Calculated properties

Calculations on the initial uptake of bis(acetylacetonato)dicarbonylruthenium with no inhibitor on Cu2O(100) (native Cu oxide model, 5.6 bridging OH/nm²) vs. a-SiO2 (4.1 OH/nm²) (precursor pressure of 10 Pa) with transition-state theory on rev-vdW-DF2//r²SCAN+rVV10 (no better than guessing on published processes) (remark: this method missed its lab check on sticking probabilities; first steps on ideal surfaces, not a film's selectivity; one patch of a glass that a learned potential made; the limits are for a further step that takes 1 s or no time; the slab has a lower form; this approach missed its lab check on selectivity; uptake on SiO2 is rough; uptake on oxidised Cu is rough) yield a lower limit of log10 of the uptake rate on oxidised Cu over that on SiO2 at 150 °C of -6.3 and an upper estimate of the log10 relative uptake rate, surface-oxidized Cu versus SiO2, at 150 °C of -0.3.